B3LYP predicts that Zn5HgSe3Te3 [P3m1] (shear strain of +4.5% between the [11-20] and [1-100] directions) has a calculated lowest direct bandgap of 1.326 eV.